Simulation summary

NbCoGeH (P4/nmm, #129)
functional: r2SCAN meta-GGA
computed band gap: 0.00 eV

CdSiP2 (I-42d, #122)
functional: HSE06 hybrid DFT
computed band gap: 2.01 eV
expt.: band gap 2.2 eV

PbFCl-type LaSF
functional: HSE06 hybrid DFT
computed band gap: 2.39 eV
expt.: optical gap 3.0 eV (tetragonal, PbFCl type, diffuse reflectance)

Cs2SnF6 (P-3m1, #164)
functional: G0W0 with spin-orbit coupling
computed band gap: 10.24 eV